{"compound": "Zr₆IrGa₂", "space_group": "P-62m, #189", "method": "r²SCAN", "absorptive part of the interband relative permittivity at 0.5 eV": 68, "absorptive part of the interband relative permittivity at 0.75 eV": 38, "absorptive part of the interband relative permittivity at 1 eV": 29, "absorptive part of the interband relative permittivity at 1.25 eV": 22, "absorptive part of the interband relative permittivity at 1.5 eV": 22, "absorptive part of the interband relative permittivity at 2 eV": 20}
{"compound": "NaInSn₂F₈", "space_group": "P2/m, #10", "method": "r2SCAN+rVV10", "closest In–F contact distance [Å]": 2.01, "closest Sn–F contact distance [Å]": 2.08, "closest Na–F contact distance [Å]": 2.32}